First-principles data

low-cristobalite SiO₂(101) carrying 4.9 single silanol (≡Si–OH) sites per nm², etch step (*O)2SiF2 + PF3(g) → (*O)SiF3 + *OPF2 (PF3 breaking the Si-O back bond; once the site has reacted with 1 HF), in-plane cell area of 1.63 nm² / r2SCAN+rVV10 (remark: charges from the smooth valence density) / Bader charge of the reacting Si atom at the transition state: 3.30 e / Bader charge of the reacting O atom at the transition state: -1.52 e / Bader charge of the reacting P atom at the transition state: 2.23 e / Bader charge of the reacting F atom at the transition state: -0.79 e